DFT results

Task: estimate the the Boltzmann equation for a metal (on r2SCAN's electron-phonon coupling, with PBEsol's spin-orbit correction) result for NbRe2Ti in Fm-3m, No. 225.
Answer: electron λ_mfp (300 K, r2SCAN, any SOC correction applied) 15.5 nm, ρph(300 K) 6.70 μΩ-cm, ρ(300 K) for 8 nm × 8 nm wire (r2SCAN, SOC-corrected where applicable) 20.3 μΩ-cm, electron Drude lifetime τD at room temperature from r2SCAN, with spin–orbit correction if any 19.2 fs, ρ_max/ρ_min over directions (r2SCAN, SOC-corrected where applicable) 1.00 and phonon-limited resistivity at room temperature along the most conductive direction (r2SCAN, with any spin-orbit correction) 6.70 μΩ-cm

Task: estimate the DFT (r2SCAN) result for B4MoSc in Immm, No. 71.
Answer: ρ(300 K) for 8 nm × 8 nm wire (r2SCAN, SOC-corrected where applicable) 23.1 μΩ-cm, electron Drude lifetime τD at room temperature from r2SCAN, with spin–orbit correction if any 10.1 fs, Ziman resistivity ρe-ph at T = 77 K (r²SCAN plus SOC correction, if any) 1.41 μΩ-cm, unscreened plasma frequency (r2SCAN, spin-orbit corrected where applicable) 5.63 eV, phonon-limited TCR at room temperature (r2SCAN, including any SOC correction) 0.439 % per K and ρ_max/ρ_min over directions (r2SCAN, SOC-corrected where applicable) 2.10

Task: estimate the r2SCAN+rVV10 result for HgRu2Y3 in P4/mmm, No. 123.
Answer: total magnetic moment per atom 0.0 μ_B/atom

Task: estimate the DFT (r2SCAN) result for ThSiTe in I4/mmm.
Answer: bulk elastic modulus 76 GPa

Task: estimate the hybrid DFT (HSE06) result for BiLaS3 in P2_1/m, No. 11.
Answer: theoretical Eg^dir 1.95 eV

Q: What does Meep, on r2SCAN give for Cu3Mn3Te8 in R-3m, No. 166?
A: The wire grid polarizer contrast ratio at 365 nm is 14.3 dB and the TM transmittance of the wire-grid polarizer at 365 nm is 64 %.

Task: estimate the DFT (r2SCAN) result for a (111)-oriented surface of Mn3Ru13 in Amm2, No. 38.
Answer: surface energy 2.4 J/m^2

Task: estimate the Boltzmann equation in the hybrid HSE06 result for bismuth nickel manganese oxide in C2/c, No. 15 (temperature: 300).
Answer: mean relative phonon linewidth at room temperature (BTE, HSE06) 3.47 % and wave-like tunneling fraction of κL at room temperature from the Boltzmann transport equation with HSE06 20.47 %

Q: What does DFT (r2SCAN) give for GeSTh in I4/mmm, No. 139?
A: The density is 8.28 g/cc, the ΔE vs. competing phases is -92 meV per atom, the cohesive energy is 5.83 eV per atom and the N(EF) is 0.22 per eV per atom.
Experimentally, GeSTh (tetragonal, P4/nmm) has a density of 8.32 g/cm³ (powder, directly measured density).

Task: estimate the DFT (r2SCAN) result for VFe4Co in P3m1.
Answer: theoretical Eg 0.0 eV

Q: What does DFT (r2SCAN) give for AuPd7 in Fm-3m, No. 225?
A: The theoretical Eg is 0.0 eV.

Task: estimate the a fit to the RPA's screening (on r2SCAN's bands) result for sulvanite-type Cu3NbTe4.
Answer: inverse screening length μ 1.24 Å⁻¹

Task: estimate the DFT (r2SCAN) result for As2Rh5Sr in Immm, No. 71.
Answer: bulk elastic modulus 154 GPa

Task: estimate the perturbation theory (r2SCAN) result for Pd3Se8Ta2 in Pbam, No. 55.
Answer: ε∞ used in AMSET 13.0

Task: estimate the hybrid DFT (HSE06) result for stannite-type CuInS4Zn2.
Answer: theoretical Eg 2.1 eV

Q: What does DFT (r2SCAN) give for La4S3 in Cmmm, No. 65?
A: The total magnetic moment per atom is 0.0 μ_B/atom.

Task: estimate the r2SCAN+U result for the (110) surface of CsCuO in Cmcm.
Answer: E_vac − E_VBM 2.0 eV

Q: What does PBE0 give for CsSrLaF6 in I4mm?
A: The theoretical Eg^dir is 8.26 eV and the density is 4.58 g/cc.

Task: estimate the DFT (r2SCAN) result for AlCNSi in P3m1, No. 156.
Answer: lattice thermal conductivity along the most conductive direction at room temperature (BTE, r2SCAN) 334.35 W/(m K)

Q: What does r2SCAN, with a whole hole give for MgGa2SnN4 in I-42m (element: N, hole: whole)?
A: The N K-edge E0 (first inflection, FCH) is 398.0 eV, the position of the first N K-edge XANES peak (full core hole) is 400.5 eV, the X-ray absorption cross section at the first maximum of the nitrogen K edge in the full-core-hole approximation is 1.650 Mb and the N K-edge XAS energy at maximum intensity, E_max (FCH) is 400.5 eV.

Task: estimate the DFT (r2SCAN) result for SrNi2P2 in Immm.
Answer: total magnetic moment per atom 0.0 μ_B/atom

Q: What does DFT (r2SCAN) give for a (310)-oriented surface of AlBeTa4 in P4/mcc, No. 124?
A: The surface energy is 3.0 J/m^2.

Task: estimate the r2SCAN+rVV10 result for Ir2P2Sr in P3_221, No. 154.
Answer: heat of formation -1.0 eV per atom

Q: What does Boltzmann equation in r2SCAN give for Ag2SiTe4Zn in I-4, No. 82?
A: The Wigner coherence term as a fraction of the total lattice thermal conductivity at room temperature (r2SCAN, Boltzmann transport) is 6.85 %, the κph anisotropy (most conductive over least conductive direction) at room temperature in r2SCAN is 1.06, the r2SCAN phonon thermal conductivity κph in the direction of poorest heat conduction at room temperature is 1.21 W/(m K), the mode-averaged phonon linewidth normalized by frequency at room temperature with the r2SCAN meta-GGA is 3.8 % and the direction-averaged lattice contribution to the thermal conductivity at room temperature from Boltzmann transport theory at the r2SCAN level is 1.26 W/(m K).

Task: estimate the DFT (r2SCAN) result for CuSn2Sr in Cmcm, No. 63.
Answer: spin polarization of the current (negative for minority spin) 0.00 %, smallest principal plasma frequency 2.32 eV, intraband plasma frequency maximised over crystal directions 5.48 eV, ρλ figure of merit 19.5 10⁻¹⁶ Ω m², ρλ along the best axis 14.3 10⁻¹⁶ Ω m² and worst-axis ρλ product 56.2 10⁻¹⁶ Ω m²

Q: What does DFT (r2SCAN) give for a (10-10)-oriented surface of C3SiZr4 in P6_3/mmc, No. 194?
A: The surface energy is 1.9 J/m^2.

Task: estimate the r2SCAN+U result for K3Mn2O8 in R-3m, No. 166.
Answer: heat of formation -1.6 eV per atom

Q: What does AMSET without the carriers' screening of phonons (r2SCAN's bands fitted to HSE06's, with spin-orbit coupling) give for Hg2STe2Zn in Cmc2_1, No. 36?
A: The relative contribution of polar optical phonons to electron scattering in the pure crystal at 600 K is 97 %, the n-type power factor anisotropy at 600 K (AMSET, best-axis peak over worst-axis value at the same doping) is 1.2, the n-type PF_max at 600 K (AMSET, best axis) is 4.6 μW/(cm K²), the electrical conductivity σ calculated with AMSET for 10¹⁹ cm⁻³ electron doping at 600 K is 391 S/cm and the μn from AMSET at 600 K and 10¹⁹ electrons/cm³ is 244 cm² V⁻¹ s⁻¹.

Task: estimate the hybrid DFT (HSE06) result for perovskite BiO3Sr.
Answer: κph(300 K) along a from HSE06 Boltzmann transport calculations 1.81 W/(m K), BTE-calculated LTC along the b axis at room temperature using HSE06 1.73 W/(m K), lattice thermal cond. κ_latt ∥ c (T = 300 K, HSE06, Boltzmann eq.) 1.77 W/(m K), MFP below which phonons contribute 50% of κ_lat at room temperature (HSE06, BTE) 10.3 nm, isotopically pure mean κL at room temperature (HSE06, BTE) 1.78 W/(m K) and Γ_4ph/Γ_total of heat-carrying modes (300 K, BTE, HSE06) 16.9 %

Task: estimate the TASK result for Cs2F7Pa in C2/c, No. 15.
Answer: theoretical Eg 4.9 eV

Q: What does DFT (r2SCAN) give for As3Mo2 in C2/m, No. 12?
A: The shear modulus G is 75 GPa and the Young's modulus is 188 GPa.

Task: estimate the AMSET without the carriers' screening of phonons (r2SCAN's bands fitted to HSE06's, with spin-orbit coupling) result for Mg3Se2Te in Cc, No. 9.
Answer: μh (AMSET, 600 K) 2 cm² V⁻¹ s⁻¹, maximum p-type power factor at 600 K from AMSET 3.5 μW/(cm K²), AMSET thermopower at 600 K for 10¹⁹ cm⁻³ hole doping 484 μV/K, peak p-type ZT at 600 K with an assumed lattice thermal conductivity 0.18, μh (AMSET, 600 K, second-best axis) 1 cm² V⁻¹ s⁻¹ and Fröhlich scattering rate for holes in the pristine material at 600 K 355.8 per ps